Simulation summary

r2SCAN+rVV10 predicts that CsAuS in Cmcm has a principal EFG component V_zz at the Au site of -56.2 ×10²¹ V/m² and a η_Q(Au) of 0.10.

r2SCAN predicts that Mn5C2 in C2/c, monoclinic has a Curie–Weiss temperature of -649 K.

r2SCAN gives Pd12Pt6Sn in R-3, rhombohedral a principal EFG component V_zz at the Pt site of -2.05 ×10²¹ V/m² and a η_Q(Pt) of 0.52.

r2SCAN gives omeiite (OsAs2) in Pnnm a principal EFG component V_zz at the Os site of 37.0 ×10²¹ V/m², a η_Q(Os) of 0.56, an abs(C_Q) for Os of 769 MHz and a highest NQR transition frequency for Os of 404 MHz.

r2SCAN with HSE06 band edges predicts that the Cl_O defect in zinc-blende ZnO (at the chemical potential limit most favorable to the defect) (remark: further charges may be stable) has a formation energy with the Fermi level at midgap of -0.38 eV.

r2SCAN+rVV10 predicts that cubic indium oxide (100) on a tetragonal copper zinc germanium sulfide (001) substrate has an ideal work of separation (W_sep) of 0.67 J m-2 and an interface dipole barrier of 0.80 eV.

HSE06+SOC predicts that electrons in the conduction band of Bi3ScSe6 in P21/m, monoclinic has a thermopower S with 1e+21 carriers/cm³ at 300 K of -1 μV/K.

r2SCAN+SOC predicts that FeNi2Pt3 in Cmmm, orthorhombic has a magnetocrystalline anisotropy constant of 3.01 MJ/m³, an anisotropy energy E_ani of 0.50 meV per magnetic atom, an anisotropy field B_a of 8.3 T, a magnetic hardness parameter of 2.13 and a theoretical maximum energy product of 166 kJ/m³.

r2SCAN predicts that Ir5Al6 in Immm, orthorhombic has a lowest plasmon energy of 20.92 eV and a hyperbolic bandwidth of 0.00 eV.

r2SCAN shifted to the HSE06 gap gives Li4RhGeO6 in C2, monoclinic an absorption coefficient at 589 nm from direct transitions of 29 per μm.

r2SCAN gives Ti2Co2Au in P4/mbm, tetragonal an altermagnetic stabilisation energy, min E_other − min E_AM of 9.8 meV per magnetic atom.

HSE06 predicts that H vacancy in RbZn(HSeO3)2Cl in P2/c has a (+/0) charge transition level above the VBM of 1.00 eV, a (+/0) charge transition level below the CBM of 4.91 eV, a (0/−) charge transition level above the VBM of 1.62 eV and a (0/−) charge transition level below the CBM of 4.28 eV.